{"compound": "amorphous SiO2 with a surface F coverage of 4.1 nm⁻²", "system": "etch step (*O)SiF3 + CF4(g) → *OCF3 + SiF4(g) (CF4 breaking the last Si-O back bond; once the site has reacted with 1 HF), initial d(Si-F) = 1.56, 1.57, 1.57 Å and d(Si-O) = 1.61 Å at the reacting Si, 1.61 Å bond broken, cell area 1.45 nm²", "method": "rev-vdW-DF2//r²SCAN+rVV10", "remark": "r2SCAN+rVV10 missed its lab check on barriers; one patch of a glass that a learned potential made; one site of one small amorphous model; the surface is metastable, as it has a lower form", "energy barrier from the adsorbed reactants to the transition state [eV]": 2.98, "ETS (relative to separated reactants) [eV]": 2.85, "backward activation energy Ea,b (adsorbed products as reference) [eV]": 3.10, "overall activation barrier including desorption (largest uphill energy difference from any state to a later one) [eV]": 2.98}
{"compound": "bare Cu(111)", "system": "reaction HfCp(NMe2)3 → Hf(NMe2)3* + C5H5* (HfCp(NMe2)3 = (cyclopentadienyl)tris(dimethylamido)hafnium), 0.88 nm² cell", "method": "RPBE//r²SCAN+rVV10", "remark": "r2SCAN+rVV10 missed its lab check on barriers; a lower path may exist; crowded by its periodic images", "Ea from the adsorbed state [eV]": 0.93, "apparent activation energy relative to the separated reactants [eV]": 3.12}
{"compound": "α-Al2O3(0001), hydroxylated, 15.3 bridging OH groups/nm²", "system": "reaction O-H* + O-GaEt2* → (O)2GaEt* + C2H6 (later ligand exchange; following O-H* + GaEt3 → O-GaEt2* + C2H6; the grafted Ga is bonded to one O and one OH of the surface), 1.37 nm² supercell", "method": "RPBE//r²SCAN+rVV10", "remark": "r2SCAN+rVV10 missed its lab check on barriers", "Ea [eV]": 1.02, "energy barrier of the reverse surface reaction, from adsorbed products [eV]": 1.89}
{"compound": "dimerized silicon (100)-(2×1) whose dimers each carry one hydrogen atom and one NH2 group, the latter always on the same side of the row", "system": "reaction N-H* + GaMe3 → N-GaMe2* + CH4 (first ligand exchange), cell area 1.18 nm²", "method": "rev-vdW-DF2//r²SCAN+rVV10", "remark": "r2SCAN+rVV10 missed its lab check on barriers", "Ea (from the adsorbed state) [eV]": 1.24, "energy of the transition state with respect to the infinitely separated reactants [eV]": 0.33, "reverse energy barrier from the product state before desorption [eV]": 1.87, "largest energy rise from any state to any later state along the reaction coordinate, including product desorption [eV]": 1.24}
{"compound": "Si0.5Ge0.5(100)-(2×1), with one H on each dimer atom", "system": "etch step (*Ge)(*GeH)(*Si)SiH + HF(g) → (*GeH)(*Si)SiHF + *GeH (HF breaking the Si-Ge back bond), at the Si that starts bonded to H at 1.49, Si at 2.36, Ge at 2.40 and Ge at 2.45 Å, whose 2.40 Å bond breaks, 1.22 nm² cell", "method": "HSE06-D3(BJ)//r²SCAN+rVV10", "remark": "r2SCAN+rVV10 missed its lab check on barriers; one random arrangement of the alloy", "energy barrier from the adsorbed reactants to the transition state [eV]": 1.68, "ETS (relative to separated reactants) [eV]": 1.48, "reverse activation energy [eV]": 1.69}
{"compound": "a-Si3N4 surface at coverages of 4.3 nm⁻² for NH2 and 4.3 nm⁻² for NH", "system": "etch step (*N)SiF3 + HF(g) + H2O(g) → *NH + H2O(g) + SiF4(g) (HF breaking the last Si-N back bond, with H2O as the proton's relay; once the site has reacted with 2 HF; the site also has a dative bond to *NH2), target Si starting with three Si–F bonds (1.61, 1.61, 1.63 Å) and two Si–N bonds (1.72, 2.15 Å), 1.72 Å bond severed, in-plane cell area 1.16 nm²", "method": "HSE06-D3(BJ)//r²SCAN+rVV10", "remark": "r2SCAN+rVV10 missed its lab check on barriers; a higher saddle may lie on the way; its edge-sharing tetrahedra may be unusually reactive; one patch of a glass that a learned potential made; one site of one small amorphous model; the surface is metastable, as it has a lower form", "energy barrier from the adsorbed reactants to the transition state [eV]": 1.48, "ETS (relative to separated reactants) [eV]": 0.39, "backward activation energy Ea,b (adsorbed products as reference) [eV]": 2.11, "overall activation barrier including desorption (largest uphill energy difference from any state to a later one) [eV]": 1.48}
{"compound": "Mo(110), with half a layer of O in threefold hollows (2×1)", "system": "reaction H2S → SH* + H* (dissociative adsorption), 1.12 nm² cell", "method": "rev-vdW-DF2//r²SCAN+rVV10", "remark": "r2SCAN+rVV10 missed its lab check on barriers", "activation barrier from the adsorbed state [eV]": 0.21, "TS energy vs. separated reactants [eV]": -0.52, "reverse activation energy [eV]": 0.68}
{"compound": "hydroxylated monoclinic ZrO2(-111), with 4.5 bridging OH per nm²", "system": "reaction O-H* + MoCl5 → O-MoCl4* + HCl at a full inhibitor layer of acetylacetone (enol) (bound by Hacac + OH* → C5H7O2* + H2O; 3.0 per nm²), 1.33 nm² cell", "method": "r²SCAN+rVV10", "remark": "not checked against measurements; an unconfirmed saddle; the adsorbed precursor is ionized, so this holds only at about one per cell", "Ea from the adsorbed state [eV]": 1.86}
{"compound": "clean W(110)", "system": "reaction [C4H10O3P]H* + MoCl5 → [C4H10O3P]MoCl4* + HCl at a full inhibitor layer of butylphosphonic acid (bound by BuPO3H2 → PC4H10O3* + ½ H2; 5.4 per nm²), surface cell area 1.48 nm²", "method": "optB88-vdW//r²SCAN+rVV10", "remark": "not checked against measurements; from a constrained structure, not a true saddle; the adsorbed precursor is ionized, so this holds only at about one per cell", "Ea from the adsorbed state [eV]": 2.72}
{"compound": "otherwise H-saturated 4H-SiC(0001)", "system": "reaction NH2* → NH* + H* (decomposition of an adsorbed fragment; the group's H moves to a surface Si atom that is two bonds from its site) at two neighbouring top atoms (Si-NH2 and bare Si), 0.98 nm² supercell", "method": "ωB97M-V//r²SCAN+rVV10", "remark": "r2SCAN+rVV10 missed its lab check on barriers", "Ea [eV]": 1.90, "reverse activation energy [eV]": 0.90}
{"compound": "bare TiN(100) slab", "system": "reaction Mo(MeCp)(CO)2(NO) → O* + C8H7MoNO2* (Mo(MeCp)(CO)2(NO) = dicarbonyl(methylcyclopentadienyl)(nitrosyl)molybdenum) at a full inhibitor layer of acetylacetone (enol) (bound by Hacac → C5H7O2* + ½ H2; 3.4 per nm²), surface cell area 1.78 nm²", "method": "rev-vdW-DF2//r²SCAN+rVV10", "remark": "not checked against measurements; its electronic state is in doubt", "Ea from the adsorbed state [eV]": 2.14}